Simulation summary

Compound & Symmetry & System & Method & Remark & Work function Φ [eV] \\
\hline
Cu2HgSiSe2Te2 & No. 42 & (110) slab, film thickness 8.9 Å & HISS & doubtful: this k-mesh is coarse for a metal & 5.6 \\